Formula  Space group  Theory  Remark  E_f [eV atom⁻¹]
Al₅P₂As₂Sb  R3m, rhombohedral  PET-OMAD-S (machine-learned potential)  -  -0.39
RbCdCO₃F  P6̄m2, hexagonal  SevenNet-0+D3(BJ) (machine-learned potential)  -  -1.80
Ca₅Ga₄Sn  P4/mmm, tetragonal  DFT (PBEsol)  -  -0.49
ZnSnSe  R3m  DFT (r2SCAN)  doubtful: it relaxed to a cell whose proportions differ from the given one's by over 8%  0.16